First-principles data

[DFT (r2SCAN)] As3Ga4Sb [#160], -1.6% biaxial strain parallel to (0001): E_strained − E_unstrained = 6.367 meV/atom, average of the two in-plane principal stresses (tension taken as positive) = -2.616 GPa
[rigid-ion Morse (force field)] MgZnAl4O8 [F-43m]: shear modulus (VRH average) = 83.64 GPa, E_VRH = 222.6 GPa, elastic stiffness constant C11 = 280.4 GPa, elastic stiffness constant C12 = 188.1 GPa, elastic stiffness constant C44 = 124.4 GPa
[mBJ] S4SeZn5 [#119], +2.4% biaxial strain parallel to (001): calculated min. direct gap = 3.385 eV
[MACE-MPA-0 (machine-learned potential)] HfO6SiZn2 [#146]: E_f = -2.47 eV/atom